DFT results

r2SCAN on HSE06 geometries predicts that the F–Ge complex (F_i–Ge_Ga) in wurtzite gallium nitride (charge +1, spin 1/2, about C1 symmetry, nucleus: Ga with 4 N at 1.94 to 2.00 Å, 1.94 Å from the atom with the most spin) (remark: this charge is never the stable one) has a nuclear quadrupole coupling constant (NQCC) of gallium-69 of -17.7 MHz and a Voronoi atomic spin population ρ of -0.008 electrons.